Computed values

Q: What does HSE06 give for In4AlAs2Sb3 (space group Imm2)?
A: The calculated smallest direct gap is 0.415 eV and the hole mass (harmonic mean over directions) is 0.073 m_e.

Task: estimate the PET-OMAD-S (machine-learned potential) result for ZrAuGe2 (space group P4/mmm).
Answer: energy of formation -0.5 eV per atom